Computed values

r²SCAN predicts that a substitutional zinc impurity at the zirconium site (ZnZr) in monoclinic ZrO$_2$ (P2$_1$/c) (in the q = -2 charge state) (remark: such values missed their lab check, which had only other elements) has a defect-induced change in the 3d binding energy of one zirconium atom 3.2 Å from the center of the defect (initial-state model, relative to the perfect crystal) of -0.49 eV, a zirconium 3d initial-state chemical shift in binding energy, referenced to the perfect lattice and averaged over the 2 atoms in the lower-valued of 2 distinct sets lying 3.4 Å from the centre of the defect of -0.50 eV, a Zr 3d BE shift vs. defect-free bulk in the initial-state approximation (single atom 3.4 Å from the defect centre, higher-valued of 2 environments at this distance) of -0.40 eV, a Zr 3d ΔBE (initial state, defective minus perfect crystal, 2-atom average at 3.5 Å from the defect center) of -0.41 eV, a defect-induced change in the 3d binding energy of one zirconium atom 3.6 Å from the center of the defect (initial-state model, relative to the perfect crystal) of -0.45 eV and a defect-induced change in the 3d binding energy of one zirconium atom 3.8 Å from the center of the defect (initial-state model, relative to the perfect crystal) of -0.51 eV.
r²SCAN gives interstitial nitrogen (N$_{\mathrm{i}}$) in ordered Hf$_{0.5}$Zr$_{0.5}$O$_2$ (Pc) (ferroelectric orthorhombic phase with alternating (001) planes of Hf and Zr, q = +1) (remark: such values missed their lab check, which had only other elements) a defect-induced change in the 3d binding energy of one zirconium atom 2.1 Å from the center of the defect (initial-state model, relative to the perfect crystal) of -0.22 eV, an initial-state Zr 3d ΔBE referenced to the defect-free host (1 atom, distance to defect center 3.2 Å, algebraic minimum over 2 nonequivalent sites at that distance) of 0.16 eV and a Zr 3d BE shift vs. defect-free bulk in the initial-state approximation (single atom 3.2 Å from the defect centre, higher-valued of 2 environments at this distance) of 0.29 eV.